We ran r2SCAN on Zn4BeSeTe4 (#44) (biaxially strained by +0.5% in the (100) plane) and found that its energy difference ΔE with respect to the unstrained lattice is 0.449 meV atom⁻¹ and its average in-plane stress (tensile positive) is 0.546 GPa. When PtZrO4 (#109) is calculated with HSE06, the density is 8.235 g/cm3, the ⟨dNN⟩ is 2.000 angstrom, the lattice parameter a is 6.670 angstrom, the cell length c is 6.351 angstrom and the mean bond length between the Zr site and its 6 nearest neighbours is 2.076 angstrom. We ran PBEsol on AgNiLa2 (#123) and found that its formation enthalpy is -0.21 eV atom⁻¹. We ran r2SCAN+SOC on TiHg2Cu3 (P-3m1) and found that its V/N is 15.2 Å^3/atom.